When Bi substituting for Hf in amorphous Hf₄₁Si₁₁N₄₈ (averaged over sites) is calculated with PBEsol on r2SCAN geometries (remark: not checked against measurements; a learned potential made the glass), the substitution energy relative to bulk Bi and bulk Hf is 4.30 eV.
When the aqueous cleavage of the Si-Si bond of SiF3-SiH2CH3 (a cluster model of carbon-doped silicon) by water (3 further explicit waters, in pure water, associative path) is calculated with PBE0-D3(BJ)/SMD//B3LYP-D4 (remark: this method missed its lab check; a structure keeps a stray imaginary mode), the Gibbs energy ΔG of the post-reactive complex relative to the reactants at infinite separation (25 °C) is -75.4 kJ/mol.
When the gas-phase DEA channel Sc(OAc)₃ + e⁻ → Sc(OAc)₂⁻ + OAc is calculated with B2GP-PLYP-D3(BJ)//ωB97X-D3(BJ) (remark: not checked against measurements), the minimum energy thermochemically required for the reaction at 0 K is 5.75 eV.
When the reaction 1/2 [RhCl(PF3)2]2(g) + 1/4 CH3OH(g) → Rh(s) + 2 PF3(g) + 1/4 CO(g) + HCl(g) is calculated with ωB97M(2) with measured sublimation enthalpies (remark: the same calculation in ωB97M-V missed its lab check), the ΔrH(298 K) is 1.42 eV.
When surface-bound Al(CH₃CH(CH₂)CH₃)F₂ on NiAl (100), Al-terminated is calculated with detailed balance with unit sticking on r2SCAN+rVV10//rev-vdW-DF2 (remark: the same calculation in rev-vdW-DF2 missed its lab check on binding energies), the log₁₀ of the desorption rate coefficient in s⁻¹ at 200 °C is -13.2, the log₁₀ of the desorption rate coefficient in s⁻¹ at 300 °C is -7.8 and the log₁₀ of the desorption rate coefficient in s⁻¹ at 400 °C is -4.0.
We ran r2SCAN molecular dynamics on one impact of a neutral 25 eV He atom on rearranged form of amorphous Si3N4 with F and NH (incident along the normal, aimed at a point 0.1 Å from the highest Si atom, on a line that passes 0.69 Å from F 0.6 Å above the top and 0.10 Å from Si 0.8 Å below the top, slab at 0 K) (remark: one trajectory, not a mean; a learned potential made the glass) and found that its kinetic energy of the remaining atoms at the end of the simulation (253 fs) is 4.63 eV, its final potential energy gain after 253 fs is 5.83 eV and its total energy absorbed by the damping that represents the bulk at the final time of 253 fs is 3.89 eV.
When a lattice Sb atom given an initial recoil energy in AlSb (aluminium antimonide) (F4̄3m, no. 216) (single 14.3 eV recoil along [1 0.08 0.09] in a 144-atom cell at 0 K, 4-fold Al coordination, launched 55° from the vector to a bonded neighbour, initial line of flight passing 1.6 Å from the Al atom 4.9 Å ahead) is calculated with r2SCAN molecular dynamics, the recoil atom kinetic energy after 7.57 fs is 13.74 eV, the recoil atom kinetic energy after 9.98 fs is 13.36 eV, the recoil atom kinetic energy after 14.91 fs is 12.42 eV, the recoil atom kinetic energy after 22.69 fs is 10.82 eV, the recoil atom kinetic energy after 33.96 fs is 8.93 eV and the recoil atom kinetic energy after 53.07 fs is 6.58 eV.
When gaseous Si(OSiH3)3(cyclo[C(CH2CH3)CHCHCHCH]) is calculated with ωB97X-D3(BJ), the electric dipole magnitude is 0.65 D.
When a free-standing [111] NW (diameter 0.42 nm) of TaN (tantalum mononitride) (Fm3̄m, no. 225) (10 atoms per unit cell, composition Ta₅N₅) is calculated with PBEsol + non-self-consistent spin-orbit coupling on rescaled r2SCAN geometries, the broadened density of states at the Fermi level (EF in the band gap) is 0.0013 states/(eV atom).
When interstitial H close to the interfaces between SiO₂ and both polar basal faces of 4H-SiC (model 3) (4H-SiC (0001) Si-face/SiO₂, interface 1, 4.9 Å into the 4H-SiC, charge +1 bonded to 1 C and 1 Si, charge -1 bonded to 3 Si) is calculated with r2SCAN meta-GGA (remark: one site in one model; a metastable level in HSE06; the same calculation in HSE06 missed its lab check), the trap energy ET − EV for the +1/0 transition, with EV of 4H-SiC is 1.95 eV and the trap energy ET − EV for the 0/-1 transition, with EV of 4H-SiC is 0.91 eV.
We ran rev-vdW-DF2 on gaseous In(tBu)3 (from the P21/c crystal, 4 f.u. per primitive cell) and found that its minimum harmonic wave number is 9 1/cm.
We ran r2SCAN + T-matrix and Boltzmann transport on Au substituting for In (AuIn) in InAs (indium(III) arsenide) (charge q = 0, 2S = 2, n_def = 1×10²⁰ cm⁻³) (remark: this method missed its lab check; leaves out scattering by the defect's spin or reorientation; the host's gap nearly or wholly closes in this functional; sensitive to a small gap between the defect's levels) and found that its avg. phonon-defect scattering rate (ΔIFC only, f = 0.5 THz) is 1.5 ns⁻¹, its avg. phonon-defect scattering rate (ΔIFC only, f = 1 THz) is 110 ns⁻¹, its avg. phonon-defect scattering rate (ΔIFC only, f = 1.5 THz) is 55 ns⁻¹ and its avg. phonon-defect scattering rate (ΔIFC only, f = 2 THz) is 49 ns⁻¹.